First-principles data

At the PBE0-D3(BJ) level, gaseous Al(hfac)I2 (hfac: hexafluoroacetylacetonate) shows a dipole moment μ of 3.44 D, a HOMO level of -7.57 eV, a calculated E$_{LUMO}$ − E$_{HOMO}$ of 3.57 eV, a zero-point correction of 185.4 kJ mol⁻¹ and a S°(298 K) of 561 J/(mol K). According to CCSD(T)//ωB97X-D3(BJ), electron-impact cracking of PtCl(CO) gas to PtCl⁺ + CO + 2e⁻ (remark: not checked against measurements) has a thermodynamic threshold energy at 0 K of 12.13 eV. According to RPBE//r²SCAN+rVV10, the etch step (*Ge)(*GeH)(*Si)SiH + HF(g) → (*Ge)(*Si)SiHF + *GeH2 (HF breaking the Si-Ge dimer bond) on Si$_{0.5}$Ge$_{0.5}$(100) 2×1 with a single H bonded to each dimer atom (1.22 nm² cell, Si site starting with bonds of 1.49 Å to H, 2.36 Å to another Si, and 2.40 and 2.45 Å to Ge) (remark: not checked against measurements; one random arrangement of the alloy) has a binding energy of the reactant on the surface before reaction (negative if bound) of 0.04 eV and a reaction energy from the separated reactants to the product of -0.71 eV. At the RPBE + defect scattering theory level, a nitrogen-for-silicon substitution (N$_{Si}$) in CoSi (space group P2$_1$3) (remark: not checked against measurements; only the initial slope, as a whole at.% may add far less) shows a Δρ$_0$/c in the dilute limit of 480 μΩ cm per at.%. According to PBE0-D3(BJ)//ωB97X-D3(BJ), the gas-phase dissociative electron attachment e⁻ + Mo(PMe3)2 → Mo(PMe3)⁻ + PMe3 (remark: not checked against measurements) has a thermodynamic threshold energy at 0 K of 0.85 eV. At the HSE06 level, an antimony–carbon defect pair (Sb$_{Si}$–C$_{i}$) in Si (charge 0, spin 1/2, about Cs symmetry, nucleus: Si with 1 C at 1.80 Å and 3 Si at 2.33 to 2.41 Å, 3.08 Å from the atom with the most spin) shows a Voronoi spin population of the atom of 0.015 electrons, an atomic s spin population ρ$_s$ (PAW sphere) of 0.006 electrons, a site-projected net spin of p character (PAW sphere) of 0.005 electrons and a d-projected spin magnetization within the atom's PAW sphere of 0.001 electrons. At the HSE06 + transition-state theory with a kT/h prefactor level, a regular O atom near the interface of amorphous Al2O3 on amorphous InGaZnO4 (1.4 Å into the amorphous Al2O3 from interface 2, total charge +1, reaction: among the atoms of O-H, a step that breaks In-O, In-O, In-O, Zn-O, O-Al, O-H, Al-O and Al-O and forms In-O, In-O, In-O, O-Al, O-Al and O-H) (remark: one path at one site in one model; a more direct path may be much lower; may include a change elsewhere in the stack; the products have a lower arrangement; not checked against measurements) shows a log10(k$_{rev}$/s⁻¹) with zero-point energy correction at 125 °C of 0.8 and a log10(k$_{rev}$/s⁻¹) with zero-point energy correction at 400 °C of 6.0. At the CCSD(T)//ωB97X-D3(BJ) level, the gas-phase dissociation PCl2(NHMe) → PCl(NHMe) + Cl (remark: not checked against measurements) shows an energy required to break the bond at T = 0 K of 3.49 eV. According to PBEsol on HSE06 geometries, a nitrogen-for-oxygen substitution (N$_{O}$) in β-Ga$_2$O$_3$ (charge 0, spin 1/2, on the O site with 3 Ga at a mean 1.87 Å, about Cs symmetry, nucleus: O with 3 Ga at 1.84 to 1.95 Å, 2.95 Å from the atom with the most spin) has a ¹⁷O Fermi contact term of -2.84 MHz, an anisotropic ¹⁷O hyperfine coupling constant b (A∥ = a + 2b) of -6.26 MHz, an eQV_zz/h at the ¹⁷O nucleus of 5.98 MHz and a Voronoi spin population of the atom of 0.037 electrons. According to r²SCAN on HSE06 geometries, a carbon–copper defect pair (C$_{Si}$–Cu$_{i}$) in low quartz (SiO$_2$) (charge +2, spin 1/2, about C1 symmetry, nucleus: O with 2 Si at 1.63 to 1.65 Å, 2.41 Å from the atom with the most spin) has an eQV_zz/h at the ¹⁷O nucleus of -4.41 MHz and a Voronoi spin population of the atom of 0.033 electrons. At the HISS level, (N$_2$)_i in amorphous In–Ga–Zn–O (In:Ga:Zn = 1:3:2) (vs. gas-phase N$_2$, Fermi level set to the CB edge, site by a void, relaxed structure for q = 0: N$_2$ molecule, zero metal coordination on each N) (remark: a learned potential made the glass; not checked against measurements; without dispersion; one site in one model) shows a defect formation energy E^f[X^q] for q = 0 of 1.12 eV. According to PBE0-D3(BJ)//ωB97X-D3(BJ), the gas-phase dissociative electron attachment e⁻ + CF2=CFCH=CH2 → CH2CHCCF2⁻ + F (parent molecule: 1,1,2-trifluoro-1,3-butadiene) (remark: not checked against measurements) has a thermodynamic threshold energy at 0 K of 3.13 eV. According to optB88-vdW//rev-vdW-DF2, the reaction AlH3Cl* + Rh(CO)2* → RhH(CO)2* + AlH2Cl* on Al/Rh-terminated RhAl(110) (remark: this method puts whole depositions too far uphill) has a ΔE of reaction with adsorbates at infinite separation of 0.03 eV. According to r2SCAN, substitutional Sb on the W site at the maximum of the generalized stacking fault energy (GSFE) curve for 1/2[11$\bar{1}$] slip on the (112) plane in W (space group Im$\bar{3}$m) has a net atomic charge of Sb from Bader analysis, site nearest the fault plane of -0.38 e, a d$_{NN}$(Sb), site closest to fault plane of 2.752 Å, a Q$_{Bader}$(Sb), far from the fault of -0.35 e, a Sb nearest-neighbour distance far from the fault plane of 2.803 Å and a relaxation volume far from the fault of 3.2 Å3. According to LC-ωPBE-D3(BJ)/SMD//B3LYP-D4 with no outer waters, the aqueous conversion of [Al(C5H8NO4)(OH)(H2O)4]⁺ (octahedral, singlet, ligand bound by 1 carboxyl O, protonated at amine N) to [Al(C5H7NO4)(H2O)3]⁺ (octahedral, singlet, ligand bound by 1 amine N and 2 carboxyl O) (balanced by liquid water; ligand, in any protonation state: L-glutamate) (remark: not checked against measurements) has a ΔG⦵ at 25 °C of -22.6 kJ mol⁻¹. According to HSE06, a phosphorus-for-fluorine substitution (P$_{F}$) in tetragonal MgF$_2$ (each chemical potential set to the energy per atom of the pure element) (remark: not checked against measurements) has a formation energy with the Fermi level at midgap of 9.75 eV, a most stable charge state with the Fermi level at midgap of 2 e, a ΔE$_f$(q = +4) with the Fermi energy at the VBM of -6.19 eV, a ΔE$_f$(q = +3) with the Fermi energy at the VBM of -3.23 eV, a ΔE$_f$(q = +2) with the Fermi energy at the VBM of 0.28 eV and a ΔE$_f$(q = +1) with the Fermi energy at the VBM of 5.13 eV. According to transition-state theory on optB88-vdW//r²SCAN+rVV10, the reaction HfCp(NMe2)3 → C11H22HfN3* + H* (by C-H scission; HfCp(NMe2)3 = (cyclopentadienyl)tris(dimethylamido)hafnium) at a full inhibitor layer of butylphosphonic acid (bound by BuPO3H2 → PC4H10O3* + ½ H2; 5.7 per nm²), less one molecule per cell, on clean Ru(0001) (10 Pa gas pressure, 1.57 nm² cell) (remark: not checked against measurements; from a constrained structure, not a true saddle; the final products' energy is unknown; the reference layer relaxed to a lower form; with estimated vibrations) has a base-10 logarithm of the per-site net rate in s⁻¹ at 150 °C, assuming no competing reactions of -59.2, a base-10 logarithm of the per-site net rate in s⁻¹ at 250 °C, assuming no competing reactions of -49.3 and a base-10 logarithm of the per-site net rate in s⁻¹ at 350 °C, assuming no competing reactions of -42.4. At the PBEsol ΔSCF on r²SCAN+rVV10 geometries level, a surface Si atom (bonded to 4 Ni and Si, and to N of the adsorbate; level with the adsorbate-free surface's top heavy atom; one of 2 alike) beside intact adsorbed benzotriazole on clean NiSi(010) (Pnma setting, b the shortest axis) (adsorbate coverage of 0.89 per nm²) (remark: its lab check passed, but had no case like this; the thin slab distorts; the surface is metastable, as it has a lower form) shows a Si 2p3/2 core-electron binding energy (CEBE) from E$_F$ on a scale anchored to one measured line of 99.80 eV and a Si 2p3/2 core-level shift with respect to the substrate line of 0.04 eV. According to TASK, V_O near the interfaces of a Hf$_{0.5}$Zr$_{0.5}$O$_2$/SiO$_2$ bilayer on Si(001) (3.7 Å into the amorphous Hf0.5Zr0.5O2 from interface 3, the second interface of SiO2 with Hf0.5Zr0.5O2, at a site bonded to 2 Hf + 1 Zr) (remark: one site in one model; a metastable level in HSE06; not converged with the cell's size; a lower structure may be missing; the same calculation in HSE06 missed its lab check) has a Fermi energy relative to the Si VBM at which charge states +2 and +1 are equally stable of 0.67 eV. According to harmonic transition-state theory on rev-vdW-DF2, Mo(OH)F$_4$* dissociation to MoOF$_4$* + H* at the (110) surface of molybdenum (remark: this method missed its lab check on barriers) has a base-10 logarithm of the forward reaction rate constant in s⁻¹ at 200 °C of 5.8, a base-10 logarithm of the forward reaction rate constant in s⁻¹ at 300 °C of 7.2, a base-10 logarithm of the forward reaction rate constant in s⁻¹ at 400 °C of 8.2 and a log₁₀(k_−1/s⁻¹), reverse step, per site with θ = 1 for each reacting adsorbate, T = 300 °C of -0.2. At the PBEsol ΔSCF on r²SCAN+rVV10 geometries level, the hydroxylated α-Al$_2$O$_3$(0001) surface with 5.1 terminal and 5.1 bridging OH groups per nm² shows a binding energy E$_b$ of the 1s level of interior oxygen approximately 6 Å deep (with respect to the vacuum level, aligned to one measured peak) of 536.51 eV. At the r²SCAN+rVV10 level, O/Rh(100) with 13.9 O atoms nm⁻² adsorbed on the originally clean surface (surface unit cell of 1.15 nm²) (remark: a rebuilt layer, which a real surface needn't reach; from a provisional projection; its electronic state is in doubt) shows a mean ICOHP for O-Rh pairs where the added O binds to 3 Rh of -3.26 eV and an ICOBI_avg (O–Rh) for added O with 3 O–Rh bonds of 0.46. At the r²SCAN ΔSCF level, a metal with a share of the trapped electrons at an O vacancy holding one H (charge -1; with two electrons trapped on metals) in amorphous In-Ga-Zn-O (In:Ga:Zn = 2:3:1) (remark: not checked against measurements; a learned potential made the glass; without the cell's charged background, about 0.2 eV higher per unit of positive charge; most sites may ionize in a larger cell; some sites include a lasting rearrangement of the glass; most sites are probably less stable than at charge +1) shows a site-averaged In 3d CLS (5 In sites, site BE minus mean In BE in the defect-free film) of -0.30 eV, a lowest In 3d chemical shift from the mean indium binding energy in the defect-free film (5 sites where the atom is indium) of -0.70 eV and an In 3d BE shift vs. the defect-free film's In mean (highest of 5 sites occupied by In) of 0.21 eV. At the rev-vdW-DF2 level, SiH$_2$F$_2$ on Si-terminated tetragonal MoSi$_2$(112) (remark: this method missed its lab check on binding energies) shows a G$_{ads}$ (harmonic), 10 Pa, 200 °C of 0.84 eV, a G$_{ads}$ (harmonic), 10 Pa, 300 °C of 1.05 eV and a G$_{ads}$ (harmonic), 10 Pa, 400 °C of 1.26 eV.